DFT-r2SCAN gives In2MnZnF6 (Fm-3m) (-3% uniaxial strain along [110]) a magnetic moment per atom of 0.50 μB/atom.
r2SCAN+D3(BJ) gives C26H16Se2 (P21/c) a formation energy from the elements of 0.00 eV per atom.
DFT-r2SCAN gives KLaAs (Imm2) (at 6 GPa) a cell volume per atom of 27.6 Å^3/atom.
SOGGA gives PbZnS2 (P4/mmm) a DOS near EF (about ±0.2 eV) of 0.194 states/eV per atom, an average vF of 7.779 10⁵ m/s, a modulus of rigidity (Hill average) of 32.43 GPa, a modulus of elasticity (Hill average) of 84.45 GPa, an elastic constant C11 of 111.5 GPa and an elastic constant C12 of 66.53 GPa.